Simulation summary

crystal  space group  case  method  result
CaAuAl4Ge2  R-3m  Pb substituting for Al (next to 1 Au and 3 Ge), 1 in 16  MS0  near-Fermi-level density of states (DOS, window half-width ≈ 0.4 eV) 0.176 states/eV per atom
HgTeCl  #2  sheet, 2L  rVV10  theoretical E_g 0.82 eV